DFT results

We ran rev-vdW-DF2 on a freestanding sheet of MoSTe in #44 (thickness 1 layer) and found that its computed band gap is 1.19 eV.
We ran mBEEF on a film with its surfaces parallel to the (100) planes of CaCo2P2 (with a thickness of about 8 Å, orientation given in the ordered crystal's own axes) and found that its computed band gap is 0.00 eV.
When Hf3Ti2TaN6 in #12 is calculated with PBEsol+DMFT, the computed band gap is 0.00 eV.
We ran BEEF-vdW on MnAu5Ni6 in #25 and found that its computed band gap is 0.00 eV.
When TaW3 in Immm is calculated with SOGGA, the computed band gap is 0.00 eV.
We ran HISS on a (0 1 0)-oriented ZrTi5C6 surface in #12 (thickness t = 13.9 Å) and found that its computed band gap is 0.00 eV.
When a (10-10)-oriented Co3Zn surface in #166 (thickness t = 5.8 Å) is calculated with r2SCAN meta-GGA, the computed band gap is 0.00 eV.
When NaCaTlSn in #216 is calculated with DFT (PBEsol) (remark: doubtful: the gap is so narrow that the bands may be crossed or inverted), the computed band gap is 0.13 eV.
When a (1 0 0)-oriented KGeF3 surface in #11 (thickness t = 13.5 Å) is calculated with SOGGA, the computed band gap is 3.71 eV.
We ran HSE06 hybrid DFT on HHgOF in #31 and found that its computed band gap is 1.76 eV.
When a (110) film of W2IrRh (about 8 Å thick, with Ni for the outermost Rh) is calculated with HSEsol, the computed band gap is 0.00 eV.
We ran HISS on the (001) surface of HfNb2Sb in Cmcm (3.6 Å film) and found that its computed band gap is 0.00 eV.
We ran vdW-DF3-opt2 on Hg5S2Se2Te in #119 and found that its computed band gap is 0.00 eV.
When a (1 0 1)-oriented Mg2Rh2Zn surface in #127 (thickness t = 13.2 Å) is calculated with HSE12s, the computed band gap is 0.00 eV.
When YSc2InN4 in P2/m is calculated with WC, the computed band gap is 0.73 eV.
We ran DFT (PBEsol) on a (0 0 1)-oriented strontium zirconate surface in #15 (thickness t = 8.3 Å) and found that its computed band gap is 3.62 eV.